Ga4Ni8Sc3 in Fm-3m, #225 / r²SCAN / plasma frequency ωp 3.17 eV / vF,rms 2.68 ×10⁵ m/s / product of electrical resistivity ρ and carrier mean free path λ 14.5 ×10⁻¹⁶ Ω m²
Pd2SrAs2 in P4/mmm, #123 / r²SCAN / resistivity–mean free path product along the worst axis 23.9 ×10⁻¹⁶ Ω m²
Ga2AgPd2Y in P-3m1, #164 / r²SCAN / abs. cross section per particle volume (small sphere in water, 400–700 nm) 32 μm²/μm³ / abs. cross section per particle volume (small sphere in water, 700–1350 nm) 3.7 μm²/μm³
AgMgCa2 in P4/mmm, #123 / r²SCAN / unsigned quadrupole coupling constant (QCC) of Mg 0.323 MHz / highest-frequency Mg NQR line 0.097 MHz / principal EFG component Vzz at the Ag site -2.61 ×10²¹ V/m² / η of the EFG at Ag 0.00
Sn2IrY in Cmcm, #63 / r²SCAN / imaginary part of the interband dielectric function at 3 eV 14 / imaginary part of the interband dielectric function at 5 eV 11
CoIn in P6/mmm / r²SCAN / Co 3d partial density of states at the Fermi level per eV per Co atom 0.69 / In 5s partial density of states at the Fermi level per eV per In atom 0.025 / In 5p partial density of states at the Fermi level per eV per In atom 0.30
BiO(NO3) in Pcca / r2SCAN+rVV10 / electron occupation of the 6s subshell per bismuth atom 1.8 / Bi 6s-band center vs. VBM (occupied states) -7.97 eV / electron occupation of the 6p subshell per bismuth atom 1.3 / Bi 6p-band center vs. VBM (occupied states) -3.84 eV / electron occupation of the 2p subshell per nitrogen atom 1.8 / N 2p-band center vs. VBM (occupied states) -7.79 eV
GaLa4Se2S in P2/m, #10 / r2SCAN+rVV10 / g(EF) 0.50 per eV per atom
lithium tetraiodoaluminate (LiAlI4) in I-4, #82 / r2SCAN shifted to the HSE06 gap+SOC / long-wavelength refractive index 1.92 / electronic dielectric constant 3.70 / refractive index at 589 nm 1.98 / static electronic birefringence 0.001 / birefringence Δn at 589 nm 0.000 / Abbe value 23
NiCr3 in Cmmm, #65 / r²SCAN / principal EFG component Vzz at the Ni site 1.77 ×10²¹ V/m² / η of the EFG at Ni 0.47 / unsigned quadrupole coupling constant (QCC) of Ni 6.93 MHz / highest-frequency Ni NQR line 3.59 MHz
CuPd2Mg8 in C2/m, #12 / r²SCAN / Pd 4d partial density of states at the Fermi level per eV per Pd atom 0.096 / Cu 3d partial density of states at the Fermi level per eV per Cu atom 0.051
Re2CaBa3O9 in P-3m1, #164 / HSE / largest unsigned sphere-projected magnetic moment among rhenium sites 0.78 Bohr magnetons / largest unsigned sphere-projected magnetic moment among oxygen sites 0.10 Bohr magnetons
Be13Gd in Fm-3c, #226 / r²SCAN / incompressibility 112 GPa
RuH2Cl6 in C2/c, #15, 99Ru Mössbauer spectroscopy / r2SCAN+rVV10 / Ru IS vs. Ru metal -0.39 mm/s / Ru quadrupole coupling constant 1.15 mm/s / principal EFG component Vzz at the Ru site 14.8 ×10²¹ V/m² / η of the EFG at Ru 0.30
CuAgF3 in P63/mmc, #194 / r2SCAN+U / mean atoms-in-molecules (AIM) charge on Ag 0.82 e / mean atoms-in-molecules (AIM) charge on Cu 1.40 e / mean atoms-in-molecules (AIM) charge on F -0.74 e
InBeLiBr4 in P21/m, #11 / HSE / theoretical direct gap Eg^dir 4.48 eV / theoretical E_gap with SO coupling 4.11 eV
ZnGeF6 in Fm-3m / r²SCAN / C11 208 GPa / C12 45.5 GPa / C44 23.0 GPa
ZnLa2Se4 in Fd-3m, #227 / r2SCAN+rVV10 shifted to the HSE06 gap / long-wavelength refractive index 2.58 / electronic dielectric constant 6.66 / refractive index at 589 nm 2.95 / E_onset (direct absorption, α = 1/μm) 2.04 eV / theoretical absorption threshold measured from the band-gap energy 1.05 eV / E_onset (direct absorption, α = 10/μm) 2.78 eV
NbTiGe2Sb2 in P4mm, #99 / r²SCAN / theoretical bandgap 0.00 eV
Ir5CaP2 in Immm, #71 / r²SCAN / theoretical density 14.2 g/cc
Pt3LaP in P4mm, #99 / r²SCAN / plasma frequency ωp 3.84 eV / vF,rms 4.43 ×10⁵ m/s / product of electrical resistivity ρ and carrier mean free path λ 16.0 ×10⁻¹⁶ Ω m² / ωp,min 3.74 eV / plasma frequency along the direction where it is highest 4.03 eV / best-axis ρλ 15.4 ×10⁻¹⁶ Ω m²
Rh5Zr2Sb in Pbam, #55 / r²SCAN / mean atoms-in-molecules (AIM) charge on Zr 1.75 e / mean atoms-in-molecules (AIM) charge on Rh -0.76 e / mean atoms-in-molecules (AIM) charge on Sb 0.28 e
MgMnRh2C in P4/mmm / r²SCAN / largest spin magnetic moment in an atom-centered sphere 3.05 Bohr magnetons
La2IrPt3Si4 in P-4m2 / r²SCAN / ε1 at 633 nm 3.3 / absorptive part ε2 of the complex permittivity for 633 nm light 15